First-principles data

| crystal | space group | theory | field gradient Vzz (Fr) [×10²¹ V/m²] | field gradient's asymmetry (Fr) | field gradient Vzz (Lu) [×10²¹ V/m²] | field gradient's asymmetry (Lu) | quadrupole coupling size (Lu) [MHz] | highest NQR line (Lu) [MHz] |
|---|---|---|---|---|---|---|---|---|
| FrLu3F10 | P3m1 | r2SCAN | -7.12 | 0.00 | -2.25 | 0.57 | 189 | 39.2 |